First-principles data

diamond cubic Si (Fd3̄m), Te on a lattice site adjacent to interstitial F, charge state +1, C_3v symmetry by HSE06 at r2SCAN's lattice → defect bond length d_F-Si from a single-k-point calculation in the 64-site supercell 1.702 Å